Computed values

amorphous As$_{19}$Ge$_{36}$Se$_{38.7}$Te$_{6.3}$ by r2SCAN+D3 (remark: a learned potential made the glass) → formation energy per atom -0.0599 eV/atom
amorphous Ge$_{18}$S$_{72}$Si$_{10}$ by r2SCAN+D3 (remark: a learned potential made the glass) → formation energy per atom -0.333 eV/atom
amorphous Al35Si27La20Ta18 oxide by DFT-r2SCAN (remark: a learned potential made the glass) → formation energy per atom -3.17 eV/atom
amorphous Ta45Si35La20 oxynitride with 40% N by DFT-r2SCAN (remark: a learned potential made the glass) → formation energy per atom -2.28 eV/atom
amorphous Al$_{0.6}$Mg$_{0.34}$Ti$_{0.06}$O$_{1.36}$ by DFT-r2SCAN (remark: a learned potential made the glass) → formation energy per atom -3.03 eV/atom
amorphous Ge$_{15}$S$_{63}$Sb$_{22}$ by r2SCAN+D3 (remark: a learned potential made the glass) → formation energy per atom -0.255 eV/atom
amorphous Ta$_{0.45}$Si$_{0.35}$Y$_{0.15}$Sc$_{0.05}$O$_{x}$N$_{y}$ (N/(N+O) = 0.4) by DFT-r2SCAN (remark: a learned potential made the glass) → formation energy per atom -2.272 eV/atom
amorphous As$_{20}$Ge$_{25}$S$_{55}$ by r2SCAN+D3 (remark: a learned potential made the glass) → formation energy per atom -0.178 eV/atom
amorphous Ge$_{5}$S$_{75}$Si$_{20}$ by r2SCAN+D3 (remark: a learned potential made the glass) → formation energy per atom -0.424 eV/atom
amorphous Ge21Se59.2Te19.8 by r2SCAN+D3 (remark: a learned potential made the glass) → formation energy per atom -0.0892 eV/atom
amorphous Ge$_{29}$Se$_{71}$ by r2SCAN+D3 (remark: a learned potential made the glass) → formation energy per atom -0.159 eV/atom
amorphous Ge$_{0.2}$As$_{0.4}$Se$_{0.4}$ by r2SCAN+D3 (remark: a learned potential made the glass) → formation energy per atom -0.0357 eV/atom